ωB97M-V//r2SCAN+rVV10 gives the reaction Si-H* + HfCp2Cl2 → Si-Hf(C5H5)Cl2* + CpH (HfCp2Cl2 = dichlorobis(cyclopentadienyl)hafnium) on dimerized Si(100)-(2×1) surface saturated with one H atom per dimer atom (1.18 nm² of surface per supercell) (remark: not checked against measurements) a reaction energy before product desorption, relative to the separated reactants of 0.74 eV, an E(separated products) − E(separated reactants) of 0.90 eV and a by-product desorption energy of 0.16 eV.
HISS predicts that F_O in low-density a-InGaZnO$_{4}$ (4.75 g/cm³) (remark: a learned potential made the glass; not checked against measurements) has a site-to-site standard deviation of the oxygen vacancy filling energy (from ½F$_{2}$, charge 0 → +1, E$_{F}$ at the conduction band minimum) of 0.43 eV.
DLPNO-CCSD(T)/CBS//B3LYP-D4 plus ωB97M-V/SMD solvation gives the aqueous cleavage of the Si-Si bond of SiH(NH2)2-SiH3 (a cluster model of silicon-rich nitride) by HF2⁻ (with 3 extra explicit water molecules and 1 M etchant, via an associative route) (remark: this method missed its lab check; probably overstates the barrier, as another protonated group would leave first) an effective activation Gibbs energy at 25 °C (maximum rise above the lowest preceding minimum, reactants included) of 65.6 kJ/mol and a log10 of the pseudo-first-order Eyring rate constant per bond in s⁻¹ at 25 °C and 1 mol/L etchant of 1.3.
rev-vdW-DF2 gives substitutional Ga at a lattice site 2.3 Å below the stepped Mo(321) surface a vertical offset of Ga above the highest atoms of the clean substrate of -2.36 Å, a deviation of the gallium atom from the regular lattice position of 0.04 Å, a distance from the gallium atom to its nearest molybdenum neighbor of 2.70 Å, a net charge on gallium (Bader partitioning) of -0.06 e and a maximum host-atom displacement of 0.19 Å.
scalar-relativistic Hartree-Fock predicts that an isolated system of one neutral antimony atom and one neutral mercury atom (lowest state found, referenced to the free atoms) (remark: not checked against measurements) has an interaction energy ΔE$_{int}$ at 0.9 Å of 550.2 eV, an interaction energy ΔE$_{int}$ at 1 Å of 353.8 eV, an interaction energy ΔE$_{int}$ at 1.1 Å of 229.1 eV, an interaction energy ΔE$_{int}$ at 1.2 Å of 149.3 eV, an interaction energy ΔE$_{int}$ at 1.3 Å of 97.62 eV and an interaction energy ΔE$_{int}$ at 1.4 Å of 64.20 eV.
r2SCAN on r2SCAN+rVV10 geometries predicts that a freestanding (101)-oriented tetragonal Hf$_{0.5}$Zr$_{0.5}$O$_{2}$ (P42/nmc) thin film with a thickness of 5 cation layers (indexing cell: 3.6 × 3.6 × 5.2 Å, cation order: alternating Hf/Zr planes, NH$_{3}$ coverage: 1 per 45 Å² cell on each face) (remark: not checked against measurements; it may have no barrier to the lower form; sensitive to the arrangement of H; only metastable) has an absolute value of the vacuum-level discontinuity across the film of 0.20 eV.
rev-vdW-DF2 on r2SCAN+rVV10 geometries gives 1T-HfS$_{2}$ monolayer, free-standing, with one top-side S point vacancy and one In atom (remark: not checked against measurements) an E$_{a}$ for penetration of the sheet from above, from the landing site of 3.73 eV and an activation energy for passing through the sheet from below, starting from the landing site of 3.49 eV.
HSE06-D3(BJ)//r2SCAN+rVV10 predicts that the reaction [C2H3O2]* + Ru(tmm)(CO)3 → [C2H3O2]Ru(tmm)(CO)2* + CO (Ru(tmm)(CO)3 = tricarbonyl(trimethylenemethane)ruthenium) at a full inhibitor layer of acetic acid (bound by AcOH + OH* → C2H3O2* + H2O; 0.7 per nm²) on SiOCH, modeled as methylated amorphous SiO$_{2}$ with 2.8 Si-CH$_{3}$ and 1.4 OH per nm² (1.45 nm² of surface per supercell) (remark: not checked against measurements; an unconfirmed saddle; one patch of a glass that a learned potential made; the slab may have a lower form) has an energy of the transition state with respect to the separated reactants of 1.50 eV and an activation barrier from the adsorbed state of 2.08 eV.
DFT-PBEsol predicts that Lu$_{2}$Cu$_{2}$In (P4/mbm, No. 127) (r2SCAN-relaxed structure) has an areal ballistic conductance for transport normal to the (001) plane of 0.718 ×10¹⁵ S/m², an areal ballistic conductance for transport normal to the (100) plane of 0.488 ×10¹⁵ S/m², an areal ballistic conductance for transport normal to the (110) plane of 0.467 ×10¹⁵ S/m², an areal ballistic conductance for transport normal to the (101) plane of 0.726 ×10¹⁵ S/m² and an areal ballistic conductance for transport normal to the (111) plane of 0.714 ×10¹⁵ S/m².
RPBE ΔSCF on r2SCAN+rVV10 geometries predicts that a C atom (bonded to H, 2 C and Ru; one of 6 alike) of intact adsorbed RuCp2 on pristine Ir(111) (coverage = 0.98/nm2) (remark: its lab check passed, but had no case like this; partly dissociated, with a bond stretched by over 18%; at best metastable, as a reacted form is lower) has a C 1s core-electron binding energy (CEBE) from E$_{F}$ on a scale anchored to one measured line of 284.33 eV.
ωB97M-V//ωB97X-D3(BJ) gives gaseous TiF2(NH3)⁻ (doublet, anion of: amminedifluorotitanium) (remark: spin-contaminated) an electronic spin-state splitting E$_{quartet}$ − E$_{doublet}$ of 0.20 eV.
optB88-vdW//rev-vdW-DF2 gives dissociation of adsorbed SiC into adsorbed C and Si atoms on the Al/Sc-terminated Al$_{3}$Sc(111) surface (remark: the same calculation in rev-vdW-DF2 missed its lab check) an activation energy (E$_{a}$) relative to the adsorbed reactant state of 0.57 eV.
PBEsol + Boltzmann transport predicts that the clean, flat (0001) facet of P6/mmm-structured Zr$_{4}$Al$_{3}$ with Al termination (primitive 2D unit cell of the surface) (remark: the same calculation in r2SCAN missed its lab check on pure metals; some states' velocities are unsure) has a non-specularity 1 − p of electron scattering (0 if specular) of 0.196, a resistivity size-effect coefficient per surface, Δρ × t, thick-film limit of 5.27 μΩ cm nm, a fraction of drift momentum lost in electron scattering, 1 - p, before relaxation (0 if specular) of 0.117 and a thickness-normalized surface resistivity contribution, Δρ·t per surface, thick film, hypothetical perfectly diffuse surface of 26.83 μΩ cm nm.
ωB97M-V//ωB97X-D3(BJ) gives gaseous Hf(NEtMe) (name: (ethylmethylamido)hafnium) a Hf(5d) character of the hole left by vertical ionisation of 89 %, a weight of the vertical-ionisation hole orbital outside the span of the occupied free-atom shells of 9 % and an RMS radius of the orbital vacated by vertical ionization of 1.4 Å.
HSE06-D3(BJ)//r2SCAN+rVV10 predicts that the reaction C6H4N3* + H2 → benzotriazole + H* at a full inhibitor layer of benzotriazole (bound by benzotriazole + OH* → C6H4N3* + H2O; 3.6 per nm²) on amorphous Al$_{2}$O$_{3}$ surface with an OH density of 7.2 nm⁻² (1.11 nm² of surface per supercell) (remark: r2SCAN+rVV10 missed its lab check on layers' densities and losses; includes a surface proton's move; one patch of a glass that a learned potential made; other bonds change too; the slab has a lower form) has an activation barrier from the adsorbed state of 1.58 eV.
RPBE//r2SCAN+rVV10 gives the removal of one surface atom as InCl(g) on InP(110) slab with 4.1 HCl per nm² adsorbed on its originally bare surface (periodic surface cell, 1.47 nm² in area) (remark: not checked against measurements; an upper bound) a ΔE$_{rem}$ (minimum over sites found, any ligands supplied by the surface) of 1.90 eV.